DFT-r2SCAN gives an In atom (neighbours O at 2.03, 2.03, 2.09 and 2.41 Å; nearest metal In at 2.83 Å; 3.02 Å from the defect) at an O vacancy holding one H (charge 0; as H on metal; the missing O was bonded to 1 In, 1 Ga and 1 Zn; nearest metals Zn at 1.4 Å, Ga at 2.0 Å, In at 3.0 Å, In at 3.2 Å and Ga at 3.3 Å) in amorphous InGaZnO4 quenched at 270 K/ps (remark: not checked against measurements; a learned potential made the glass; it may ionize in a larger cell; this method's Ga and In couplings were 30 to 70% too small in two measured radicals; the isotropic part lacks core polarization; this form is never the stable one in HSE06) an isotropic ¹¹⁵In hyperfine coupling of 1268 MHz, a principal ¹¹⁵In hyperfine value (smallest in size) of 1216 MHz, a principal ¹¹⁵In hyperfine value (middle in size) of 1223 MHz and a principal ¹¹⁵In hyperfine value (largest in size) of 1367 MHz.